Relaxed structures from a DFT study of interstitial Be at the Sb core of the 90° Shockley partial in GaSb (F-43m)

They can include metastable forms and reference structures, such as a clean host or a free molecule. Learned potentials proposed many of the starting structures, and made any amorphous part.

The defect in the dipole's cell (BeGa288Sb288, charge +2), relaxed in r2SCAN:
577
Lattice="21.2393 -21.3152 0.0118 23.7565 21.3152 -0.032 0 0 17.3492" pbc="T T T"
Sb 22.12 -18.206 0.014
Ga 24.599 -17.309 0.014
Sb 24.485 -14.652 0.009
Sb 16.971 -14.641 0.011
Ga 19.48 -13.752 0.014
Ga 26.953 -13.721 0.003
Sb 11.881 -11.103 0.022
Sb 19.44 -11.089 0.01
Sb 26.916 -11.079 0
Ga 21.948 -10.21 0.006
Sb 29.415 -7.572 -0.006
Sb 21.976 -7.548 0.007
Ga 31.924 -6.786 0.007
Ga 24.482 -6.662 0.003
Ga 9.31 -6.624 0.017
Ga 16.98 -6.648 0
Sb 32.118 -4.108 0.038
Sb 39.202 -4.094 -0.013
Sb 9.219 -3.956 0.019
Sb 24.592 -4 0.004
Ga 4.154 -3.105 0.019
Ga 19.651 -3.109 0
Ga 27.097 -3.108 0
Sb 20 -0.459 -0.002
Ga 1.236 0.451 0.031
Sb 22.853 3.106 -0.006
Sb 38.354 3.051 0.004
Sb 15.523 3.23 0
Ga 25.374 4.015 -0.007
Ga 40.847 4.014 -0.009
Ga 17.998 4.058 -0.002
Sb 33.094 6.594 0.022
Sb 18.07 6.692 0.005
Sb 25.501 6.672 -0.003
Ga 35.627 7.514 -0.004
Ga 20.555 7.566 -0.004
Ga 28.023 7.551 -0.001
Sb 13.128 10.18 -0.016
Sb 20.578 10.213 0.003
Sb 28.066 10.215 -0.002
Ga 15.612 11.056 0.024
Ga 23.065 11.109 -0.007
Ga 30.585 11.095 0.011
Sb 23.027 13.767 -0.008
Sb 30.561 13.767 -0.004
Ga 18.05 14.58 -0.011
Ga 25.521 14.655 -0.011
Sb 25.411 17.315 -0.017
Ga 20.402 18.177 -0.015
Sb 3.776 -0.447 0.097
Ga 8.598 0.432 0.081
Ga 33.073 3.897 0.063
Sb 15.576 13.692 0.065
Be 34.498 -3.277 0.208
Ga 14.949 0.67 0.332
Sb 35.132 -0.801 0.724
Ga 12.659 0.66 1.339
Sb 13.229 -3.862 2.006
Sb 37.757 -0.649 2.005
Sb 11.878 3.15 2.027
Sb 30.63 -11.1 2.147
Ga 13.174 -6.554 2.096
Ga 15.856 -3.048 2.143
Sb 31.105 -0.502 2.07
Ga 26.219 0.474 2.117
Ga 42.518 0.469 2.136
Ga 7.036 4.055 2.123
Ga 14.293 4.141 2.133
Ga 9.42 7.585 2.102
Sb 18.388 -18.195 2.181
Ga 20.878 -17.294 2.183
Sb 20.748 -14.641 2.178
Sb 28.188 -14.622 2.154
Ga 15.658 -13.796 2.181
Ga 23.242 -13.757 2.174
Sb 15.65 -11.107 2.172
Sb 23.197 -11.1 2.171
Ga 33.133 -10.293 2.163
Ga 10.625 -10.167 2.193
Ga 18.173 -10.209 2.181
Ga 25.687 -10.207 2.172
Sb 33.137 -7.667 2.173
Sb 25.71 -7.554 2.169
Sb 10.637 -7.468 2.181
Sb 18.208 -7.535 2.186
Ga 20.734 -6.66 2.178
Ga 28.205 -6.681 2.165
Sb 35.502 -4.123 2.244
Sb 5.459 -3.969 2.196
Sb 20.857 -3.995 2.186
Sb 28.309 -4.025 2.15
Ga 37.988 -3.289 2.183
Ga 30.818 -3.205 2.159
Ga 23.381 -3.097 2.173
Ga 7.969 -3.027 2.23
Sb 16.406 -0.43 2.242
Sb 23.688 -0.443 2.161
Ga 18.896 0.449 2.2
Ga 5.084 0.457 2.248
Sb 4.597 3.101 2.172
Sb 19.15 3.105 2.171
Sb 26.625 3.113 2.154
Ga 36.947 3.852 2.166
Ga 21.645 4.002 2.167
Ga 29.194 3.979 2.159
Sb 36.889 6.563 2.157
Sb 21.766 6.659 2.167
Sb 29.294 6.651 2.163
Sb 14.353 6.753 2.171
Ga 31.842 7.502 2.203
Ga 16.849 7.562 2.174
Ga 24.263 7.564 2.166
Sb 16.853 10.197 2.188
Sb 24.307 10.224 2.166
Sb 31.87 10.198 2.178
Ga 19.334 11.086 2.171
Ga 26.813 11.115 2.165
Sb 19.291 13.733 2.169
Sb 26.791 13.78 2.162
Ga 21.767 14.635 2.162
Ga 29.301 14.679 2.168
Sb 21.653 17.29 2.153
Ga 24.126 18.192 2.15
Sb 23.782 20.853 2.156
Ga 35.599 -6.752 2.267
Sb 34.306 2.993 2.273
Sb 7.672 -0.363 2.414
Ga 33.62 0.407 2.58
Sb 12.668 -0.379 3.871
Ga 12.075 -2.978 4.227
Ga 29.86 0.461 4.245
Ga 38.733 0.472 4.244
Ga 10.678 4.101 4.227
Sb 24.478 -14.655 4.344
Sb 16.974 -14.645 4.345
Ga 19.483 -13.757 4.345
Ga 26.958 -13.769 4.338
Sb 19.446 -11.096 4.343
Sb 26.905 -11.122 4.336
Ga 29.388 -10.256 4.321
Ga 14.394 -10.162 4.33
Ga 21.953 -10.215 4.34
Sb 21.987 -7.554 4.338
Sb 29.383 -7.623 4.33
Sb 14.411 -7.467 4.304
Ga 31.883 -6.85 4.328
Ga 24.489 -6.66 4.335
Sb 31.897 -4.234 4.333
Sb 24.614 -4.002 4.328
Ga 27.123 -3.118 4.321
Sb 27.379 -0.46 4.288
Sb 41.279 -0.465 4.27
Ga 1.252 0.459 4.329
Sb 15.441 3.102 4.279
Sb 22.865 3.108 4.334
Sb 30.445 3.068 4.339
Sb 38.333 3.104 4.329
Sb 8.204 3.222 4.325
Ga 17.927 3.987 4.333
Ga 25.388 4.014 4.325
Ga 40.852 4.012 4.311
Sb 18.038 6.642 4.342
Sb 10.655 6.731 4.258
Sb 25.515 6.677 4.329
Ga 20.528 7.533 4.333
Ga 35.633 7.504 4.334
Ga 13.132 7.593 4.338
Ga 28.038 7.566 4.326
Sb 13.121 10.217 4.344
Sb 20.563 10.186 4.335
Sb 28.09 10.239 4.329
Ga 23.05 11.093 4.335
Ga 30.614 11.142 4.336
Sb 23.015 13.751 4.332
Sb 30.624 13.831 4.329
Ga 25.507 14.641 4.328
Sb 25.389 17.3 4.322
Ga 20.409 18.19 4.32
Sb 22.127 -18.203 4.352
Ga 24.605 -17.305 4.352
Sb 11.883 -11.11 4.354
Ga 16.955 -6.611 4.353
Ga 9.391 -6.505 4.358
Sb 39.217 -4.088 4.365
Sb 17.045 -3.937 4.363
Sb 9.413 -3.792 4.36
Ga 4.122 -3.119 4.353
Ga 19.615 -3.086 4.351
Sb 3.761 -0.459 4.352
Sb 19.973 -0.436 4.426
Ga 15.152 0.43 4.392
Ga 22.515 0.459 4.368
Ga 33.078 3.887 4.447
Sb 33.097 6.585 4.398
Ga 15.619 11.046 4.361
Sb 15.598 13.676 4.394
Ga 18.062 14.584 4.355
Ga 34.327 -3.312 4.488
Ga 8.785 0.655 4.681
Sb 33.821 -0.722 5.044
Ga 11.069 0.644 5.693
Sb 31.167 -0.68 6.233
Sb 37.689 -0.509 6.434
Ga 42.525 0.46 6.437
Sb 11.826 3.134 6.375
Ga 9.428 7.573 6.445
Sb 18.366 -18.204 6.518
Ga 20.862 -17.305 6.521
Sb 20.739 -14.648 6.519
Sb 28.185 -14.613 6.523
Ga 23.234 -13.767 6.516
Ga 15.705 -13.742 6.512
Sb 15.674 -11.071 6.496
Sb 23.188 -11.109 6.512
Sb 30.631 -11.104 6.488
Ga 33.12 -10.252 6.521
Ga 10.626 -10.172 6.522
Ga 18.194 -10.197 6.509
Ga 25.678 -10.221 6.502
Sb 25.697 -7.571 6.505
Sb 33.114 -7.625 6.526
Sb 10.636 -7.475 6.523
Sb 18.229 -7.533 6.503
Ga 20.752 -6.658 6.505
Ga 28.191 -6.714 6.5
Ga 13.17 -6.557 6.492
Sb 28.259 -4.07 6.502
Sb 5.432 -4.002 6.514
Sb 20.881 -3.998 6.501
Sb 13.218 -3.863 6.48
Ga 30.749 -3.278 6.477
Ga 37.97 -3.179 6.51
Ga 7.931 -3.052 6.509
Ga 23.409 -3.102 6.5
Sb 23.752 -0.452 6.508
Ga 26.263 0.479 6.487
Sb 4.594 3.116 6.512
Sb 19.124 3.096 6.508
Sb 26.62 3.121 6.496
Ga 14.31 4.003 6.464
Ga 21.634 3.991 6.498
Ga 29.172 4 6.488
Ga 37.047 3.991 6.529
Ga 7.047 4.067 6.521
Sb 14.332 6.652 6.487
Sb 21.758 6.652 6.503
Sb 29.285 6.667 6.498
Sb 36.952 6.658 6.504
Ga 16.818 7.531 6.509
Ga 31.823 7.539 6.534
Ga 24.261 7.55 6.498
Sb 16.841 10.174 6.529
Sb 24.303 10.211 6.501
Sb 31.864 10.221 6.512
Ga 19.33 11.054 6.506
Ga 26.809 11.098 6.497
Sb 19.304 13.698 6.507
Sb 26.78 13.762 6.495
Ga 21.769 14.639 6.501
Ga 29.288 14.651 6.492
Sb 21.658 17.299 6.493
Ga 24.133 18.202 6.492
Sb 23.822 20.868 6.475
Ga 35.603 -6.8 6.578
Sb 35.569 -4.171 6.632
Ga 15.81 -3.01 6.555
Sb 7.339 -0.435 6.615
Ga 4.859 0.455 6.557
Ga 18.665 0.454 6.584
Sb 34.528 3.055 6.624
Sb 16.067 -0.349 6.737
Ga 35.256 0.483 6.917
Sb 11.066 -0.415 8.206
Ga 30.141 0.445 8.518
Sb 14.445 -7.514 8.64
Ga 11.722 -3.009 8.554
Sb 27.552 -0.457 8.59
Sb 41.395 -0.468 8.629
Ga 38.909 0.428 8.562
Sb 30.479 3.088 8.626
Ga 10.693 4.083 8.559
Sb 10.646 6.711 8.612
Ga 13.134 7.553 8.65
Sb 22.122 -18.206 8.692
Ga 24.6 -17.308 8.69
Sb 24.486 -14.651 8.685
Sb 16.973 -14.638 8.687
Ga 19.481 -13.749 8.689
Ga 26.954 -13.718 8.678
Sb 11.883 -11.096 8.696
Sb 19.442 -11.086 8.685
Sb 26.918 -11.076 8.675
Ga 14.406 -10.193 8.669
Ga 21.951 -10.206 8.68
Ga 29.412 -10.211 8.656
Sb 29.43 -7.565 8.669
Sb 21.983 -7.544 8.681
Ga 24.491 -6.657 8.676
Ga 31.923 -6.703 8.688
Ga 9.31 -6.624 8.691
Ga 16.982 -6.646 8.675
Sb 31.972 -4.05 8.693
Sb 39.208 -4.103 8.661
Sb 9.218 -3.956 8.694
Sb 17.106 -3.984 8.669
Sb 24.614 -3.994 8.676
Ga 4.153 -3.106 8.697
Ga 19.657 -3.108 8.674
Ga 27.124 -3.098 8.667
Sb 20.008 -0.458 8.672
Ga 1.243 0.452 8.716
Ga 22.522 0.458 8.651
Sb 8.269 3.109 8.66
Sb 22.857 3.106 8.668
Sb 38.354 3.057 8.682
Sb 15.521 3.23 8.675
Ga 33.081 3.911 8.73
Ga 25.381 4.012 8.664
Ga 40.848 4.017 8.667
Ga 17.995 4.063 8.674
Sb 33.101 6.603 8.692
Sb 18.067 6.697 8.681
Sb 25.504 6.67 8.67
Ga 28.025 7.549 8.668
Ga 35.631 7.525 8.669
Ga 20.553 7.566 8.673
Sb 13.125 10.182 8.659
Sb 20.577 10.212 8.681
Sb 28.068 10.214 8.67
Ga 15.612 11.046 8.7
Ga 23.064 11.11 8.67
Ga 30.587 11.094 8.684
Sb 15.584 13.683 8.742
Sb 23.027 13.766 8.67
Sb 30.561 13.766 8.67
Ga 18.058 14.571 8.664
Ga 25.521 14.655 8.666
Sb 25.409 17.315 8.663
Ga 20.405 18.179 8.663
Sb 3.781 -0.448 8.776
Ga 8.598 0.432 8.755
Ga 34.476 -3.265 8.858
Ga 14.945 0.67 9.007
Sb 35.007 -0.683 9.345
Ga 12.656 0.66 10.014
Sb 37.632 -0.665 10.6
Sb 13.23 -3.862 10.68
Sb 11.877 3.151 10.702
Sb 28.187 -14.621 10.829
Ga 23.241 -13.756 10.849
Sb 15.651 -11.105 10.847
Sb 23.198 -11.099 10.846
Sb 30.627 -11.101 10.821
Ga 33.128 -10.286 10.835
Ga 25.688 -10.204 10.846
Sb 33.115 -7.66 10.84
Sb 25.714 -7.551 10.843
Ga 28.209 -6.676 10.835
Ga 13.175 -6.553 10.771
Sb 28.31 -4.018 10.835
Ga 23.396 -3.096 10.843
Ga 15.856 -3.048 10.816
Sb 31.133 -0.501 10.764
Sb 23.72 -0.444 10.819
Ga 26.268 0.463 10.756
Ga 42.514 0.469 10.82
Sb 4.598 3.101 10.847
Sb 19.15 3.107 10.843
Sb 26.637 3.108 10.821
Ga 36.942 3.863 10.841
Ga 21.646 4.002 10.838
Ga 29.206 3.976 10.818
Ga 7.036 4.055 10.797
Ga 14.292 4.141 10.807
Sb 29.298 6.649 10.829
Sb 36.887 6.571 10.83
Sb 21.766 6.658 10.841
Sb 14.353 6.752 10.844
Ga 9.419 7.586 10.777
Ga 24.264 7.562 10.838
Sb 24.308 10.222 10.84
Ga 19.333 11.087 10.848
Ga 26.814 11.114 10.837
Sb 19.291 13.734 10.85
Sb 26.792 13.778 10.837
Ga 21.766 14.636 10.839
Ga 29.302 14.677 10.842
Sb 21.645 17.291 10.836
Ga 24.12 18.192 10.829
Sb 23.779 20.853 10.836
Sb 18.387 -18.195 10.857
Ga 20.878 -17.294 10.859
Sb 20.748 -14.64 10.853
Ga 15.658 -13.793 10.855
Ga 10.625 -10.165 10.868
Ga 18.174 -10.208 10.855
Sb 10.637 -7.466 10.856
Sb 18.211 -7.534 10.86
Ga 20.738 -6.659 10.851
Sb 5.46 -3.971 10.872
Sb 20.868 -3.993 10.858
Ga 38.003 -3.282 10.852
Ga 30.806 -3.16 10.872
Ga 7.97 -3.027 10.905
Sb 16.405 -0.43 10.914
Ga 5.089 0.457 10.925
Ga 18.896 0.451 10.869
Ga 31.845 7.502 10.875
Ga 16.848 7.567 10.852
Sb 16.85 10.202 10.872
Sb 31.872 10.198 10.852
Ga 35.593 -6.814 10.952
Sb 34.297 3.017 10.953
Sb 35.557 -4.185 11.06
Sb 7.675 -0.363 11.09
Ga 33.587 0.449 11.263
Sb 12.669 -0.38 12.545
Ga 29.832 0.506 12.808
Ga 12.075 -2.978 12.901
Sb 41.225 -0.466 12.925
Ga 38.648 0.449 12.888
Ga 10.678 4.101 12.902
Sb 10.656 6.731 12.931
Sb 22.128 -18.203 13.026
Ga 24.606 -17.304 13.027
Sb 16.968 -14.651 13.019
Sb 24.478 -14.655 13.018
Ga 19.478 -13.761 13.019
Ga 26.958 -13.769 13.012
Sb 11.883 -11.109 13.03
Sb 19.444 -11.099 13.017
Sb 26.904 -11.122 13.01
Ga 29.388 -10.256 12.995
Ga 14.394 -10.161 13.005
Ga 21.952 -10.216 13.014
Sb 21.986 -7.555 13.012
Sb 29.38 -7.622 13.003
Sb 14.411 -7.467 12.978
Ga 31.88 -6.848 13.008
Ga 24.488 -6.659 13.008
Ga 16.956 -6.61 13.026
Ga 9.392 -6.505 13.033
Sb 31.901 -4.23 13.016
Sb 24.616 -4.001 13.009
Sb 17.046 -3.936 13.036
Sb 9.414 -3.793 13.035
Ga 4.123 -3.12 13.027
Ga 19.617 -3.086 13.02
Ga 27.127 -3.114 13.004
Sb 3.762 -0.459 13.027
Sb 27.369 -0.453 12.971
Ga 1.254 0.459 13.004
Ga 22.521 0.457 13.021
Sb 15.442 3.102 12.953
Sb 22.867 3.106 13.003
Sb 30.44 3.092 13.022
Sb 38.318 3.093 12.997
Sb 8.205 3.222 12.999
Ga 17.927 3.987 13.006
Ga 25.391 4.01 12.99
Ga 40.841 4.004 12.985
Sb 18.038 6.642 13.017
Sb 25.517 6.674 12.999
Ga 20.528 7.533 13.008
Ga 35.632 7.506 13.01
Ga 13.133 7.593 13.01
Ga 28.039 7.564 12.995
Sb 13.121 10.215 13.012
Sb 20.563 10.187 13.011
Sb 28.091 10.237 13
Ga 23.051 11.092 13.009
Ga 30.615 11.14 13.011
Sb 23.015 13.75 13.007
Sb 30.625 13.83 13.004
Ga 18.052 14.596 13.026
Ga 25.508 14.64 13.002
Sb 25.389 17.298 12.996
Ga 20.394 18.194 13.001
Sb 39.197 -4.073 13.058
Sb 19.977 -0.437 13.089
Ga 15.153 0.43 13.064
Ga 33.076 3.895 13.137
Sb 33.095 6.591 13.078
Ga 15.617 11.05 13.05
Sb 15.592 13.681 13.1
Ga 34.326 -3.303 13.261
Ga 8.788 0.656 13.356
Sb 33.789 -0.701 13.698
Ga 11.071 0.645 14.367
Sb 31.037 -0.679 14.879
Sb 11.827 3.134 15.05
Sb 37.653 -0.523 15.111
Ga 42.501 0.456 15.09
Ga 14.311 4.003 15.138
Ga 9.429 7.572 15.119
Sb 23.807 20.868 15.138
Sb 18.362 -18.205 15.189
Ga 20.86 -17.308 15.193
Sb 20.736 -14.651 15.193
Sb 28.186 -14.614 15.197
Ga 23.232 -13.77 15.19
Ga 15.7 -13.748 15.187
Sb 15.671 -11.076 15.17
Sb 23.185 -11.112 15.187
Sb 30.632 -11.106 15.16
Ga 33.124 -10.264 15.192
Ga 10.626 -10.173 15.198
Ga 18.191 -10.2 15.183
Ga 25.675 -10.226 15.176
Sb 25.687 -7.575 15.181
Sb 33.13 -7.639 15.187
Sb 10.637 -7.476 15.198
Sb 18.226 -7.535 15.177
Ga 20.748 -6.66 15.179
Ga 28.18 -6.723 15.173
Ga 13.17 -6.557 15.167
Sb 28.248 -4.079 15.194
Sb 5.433 -4.002 15.187
Sb 20.873 -4 15.174
Sb 13.218 -3.864 15.154
Ga 30.755 -3.334 15.195
Ga 37.908 -3.199 15.202
Ga 7.932 -3.052 15.183
Ga 23.398 -3.103 15.173
Ga 15.81 -3.01 15.227
Sb 23.726 -0.452 15.177
Ga 4.861 0.455 15.23
Ga 26.222 0.488 15.151
Sb 4.595 3.116 15.186
Sb 19.126 3.094 15.18
Sb 26.61 3.126 15.172
Ga 21.636 3.988 15.168
Ga 29.158 4.014 15.164
Ga 37.037 3.978 15.205
Ga 7.047 4.066 15.195
Sb 21.76 6.65 15.176
Sb 36.947 6.648 15.178
Sb 14.333 6.652 15.16
Sb 29.28 6.675 15.174
Ga 16.819 7.528 15.185
Ga 24.263 7.548 15.169
Ga 31.821 7.54 15.214
Sb 16.843 10.171 15.208
Sb 24.304 10.209 15.174
Sb 31.863 10.222 15.189
Ga 19.329 11.061 15.179
Ga 26.81 11.096 15.171
Sb 19.298 13.707 15.18
Sb 26.78 13.76 15.168
Ga 21.765 14.64 15.173
Ga 29.288 14.65 15.166
Sb 21.657 17.3 15.166
Ga 24.131 18.203 15.163
Ga 35.596 -6.73 15.268
Sb 7.34 -0.435 15.289
Ga 18.67 0.452 15.252
Sb 34.518 3.038 15.311
Sb 16.07 -0.349 15.409
Sb 35.485 -4.109 15.471
Ga 35.214 0.452 15.638
Sb 11.066 -0.414 16.881
Ga 32.634 -1.29 17.08
Ga 11.723 -3.009 17.228
Ga 38.907 0.422 17.233
Ga 29.965 0.483 17.19
Ga 10.693 4.083 17.234
Ga 14.403 -10.197 17.343
Ga 29.412 -10.219 17.33
Sb 14.443 -7.517 17.315
Sb 17.102 -3.985 17.344
Sb 27.437 -0.457 17.288
Sb 41.396 -0.471 17.292
Ga 22.511 0.459 17.329
Sb 8.269 3.109 17.334
Sb 30.452 3.103 17.31
Sb 10.647 6.711 17.286
Ga 13.136 7.551 17.325
